Within DFT (PBE), cubic SrSnO3 (Pm-3m) (remark: without LO-TO splitting) is found to have a highest Γ-point phonon frequency of 653 1/cm. orthorhombic CdNaSb (Pnma) ((001)-plane biaxial strain: +0.8%) was studied in MACE-MPA-0 (machine-learned potential) (remark: without LO-TO splitting), where its highest Γ-point phonon frequency equals 136 1/cm.